Calculated properties

Crystal  Symmetry  Case  Functional  Remark  WF [eV]
Zn2GaPN4  #82  (001) slab, terminated by half a plane of N over ZnP  r2SCAN meta-GGA  -  6.47
Y3ZrZn4 intermetallic  #123  (201) slab, terminated by Zn over Zn, Zn and Zn  r2SCAN meta-GGA  -  4.02
Pr2Zn6Ge3  P-62m  (0001) surface, ending in Pr2Zn3 over Zn3Ge3  r2SCAN meta-GGA  -  3.51
La3Pt4Ga2  C2/m  (001) surface, ending in Pt over Ga  r2SCAN meta-GGA  -  3.15
Ce2CrN3 (cerium chromium nitride)  #71  (011) slab, terminated by half a plane of N over Cr  r2SCAN meta-GGA  -  3.79
UFe3B2 (uranium iron boride)  #191  (0001) slab, terminated by UB2 over 3 Fe  r2SCAN meta-GGA  -  2.77
NbFe6Ge6 (niobium iron germanide)  #191  (0001) slab, terminated by Ge over 3 Fe  r2SCAN meta-GGA  -  5.15
Pt2Se3 (platinum selenide)  #166  (0001) slab, terminated by Se over Pt, Se and Se  r²SCAN+rVV10  -  5.18
Ba(BF4)3  #176  (10-11) slab, terminated by half a plane of F over half a plane of F, F (out of BF), B (out of BF), half a plane of F, B, half a plane of F and 3 F  r2SCAN meta-GGA  The work function lies outside the usual range, so it may be wrong  10.08
Cu2InO4  I41/a  (211) surface, ending in O over O and InO  r2SCAN meta-GGA  -  5.60
CeGa2 intermetallic  #191  (10-10) slab, terminated by Ga over Ce  r2SCAN meta-GGA  -  4.63
ordered Ba0.5Sr0.5Ag  #38  (011) slab, terminated by half a plane of Sr over Ba  r2SCAN meta-GGA  -  2.48
Nb4GaC3 (niobium gallium carbide)  #194  (10-11) slab, terminated by Nb over C (out of NbC), Ga (out of NbGa), Nb (out of NbGa), Nb, Nb, C, C, NbC, NbGa, C, Nb (out of NbGa) and Nb  r2SCAN meta-GGA  -  3.44
LuCoC (lutetium cobalt carbide)  #131  (001) slab, terminated by half a plane of Lu over CoC  r2SCAN meta-GGA  -  3.21
ScNi4Sn  F-43m  (110) surface, ending in half a plane of Ni over ScNi2Sn  r2SCAN meta-GGA  -  4.19
YIr6Ge3Si  #187  (10-10) slab, terminated by half a plane of Ir over 2 Ge  r2SCAN meta-GGA  -  4.68
SrIr2Ge2 (strontium iridium germanide)  #139  (101) slab, terminated by half a plane of Sr over Ir  r2SCAN meta-GGA  -  2.78
B2 ScIr  -  (111) slab, terminated by Ir over Sc  r2SCAN meta-GGA  -  4.42
skutterudite IrAs3  -  (310) slab, terminated by half a plane of Ir over As  r2SCAN meta-GGA  -  4.67
perovskite-type PrRh3B  -  (100) slab, terminated by PrRh over Rh2B  r2SCAN meta-GGA  -  3.34
SrLaRh4 intermetallic  #216  (111) slab, terminated by half a plane of Rh over La  r2SCAN meta-GGA  -  2.64
Pr4Bi3 intermetallic  #220  (100) slab, terminated by half a plane of Bi over 2 Pr  r²SCAN+rVV10  -  3.37
Y6RuRh5 intermetallic  #65  (021) slab, terminated by half a plane of Rh over Y, Rh, Y, Rh, Y and Ru  r2SCAN meta-GGA  -  3.12
Y6Zn23  Fm-3m  (100) surface, ending in 4 Zn over Y  r2SCAN meta-GGA  -  4.01
gamma-Cu3Sn  -  (111) slab, terminated by half a plane of Sn over Cu  r2SCAN meta-GGA  -  4.66
Sr2IrSi3 (strontium iridium silicide)  #69  (001) slab, terminated by half a plane of Sr over 2 Si  r2SCAN meta-GGA  -  2.49
Sr3Mg2In intermetallic  #164  (11-20) slab, terminated by Sr3Mg2In over Sr3Mg2In  r2SCAN meta-GGA  -  2.86
La2Rh3Al9 intermetallic  #63  (001) slab, terminated by La2Al3 over 2 Al  r2SCAN meta-GGA  -  3.00
MgMnPd6 intermetallic  #107  (101) slab, terminated by Pd over Pd, Pd, Pd, Pd and Mn  r2SCAN meta-GGA  -  4.81
Heusler Ni2ZrIn  Fm-3m  (100) surface, ending in half a plane of Ni over ZrIn  r2SCAN meta-GGA  -  4.26
YPd2Al intermetallic  #194  (0001) slab, terminated by Y over Pd  r2SCAN meta-GGA  -  2.57
YScIr2  P4/mmm  (102) surface, ending in Ir over YSc  r2SCAN meta-GGA  -  3.93